Compound  Symmetry  System  Method  Remark  net spin magnetisation per cell [Bohr magnetons]
MgMnTe$_2$  P-4m2, no. 115  gallium-on-magnesium substitution (GaMg), 1 in 8  DFT-HSE06  doubtful  1